With r2SCAN ΔSCF, we obtain for an O atom (neighbours Ga at 1.85 Å (which has 4 O), In at 2.03 Å (4 O), In at 2.18 Å (5 O); 2.21 Å from the defect) at an O vacancy (charge +2; the missing O was bonded to 3 In and 1 Ga; nearest metals In at 2.2 Å, In at 2.3 Å, In at 2.5 Å, Ga at 2.6 Å and Ga at 3.1 Å) in amorphous In-Ga-Zn oxide (In:Ga:Zn = 2:1:3) (remark: not checked against measurements; a learned potential made the glass; without the cell's charged background, about 0.2 eV higher per unit of positive charge) an O 1s core-level binding energy shift relative to the O average in the defect-free film of 0.46 eV.

Calculations on an O atom (neighbours Ga at 1.85 Å (which has 4 O), Ga at 1.85 Å (4 O), Ga at 1.97 Å (5 O); 2.5 Å from the defect) at an O vacancy (charge 0; the missing O was bonded to 3 Ga; nearest metals Ga at 1.5 Å, Ga at 2.0 Å, Ga at 2.1 Å, In at 3.5 Å and Ga at 3.7 Å) in non-crystalline In-Ga oxide of metal composition In:Ga = 1:5 with LAK ΔSCF on r2SCAN geometries (remark: not checked against measurements; a learned potential made the glass) yield an O 1s core-level binding energy shift relative to the O average in the defect-free film of 0.37 eV.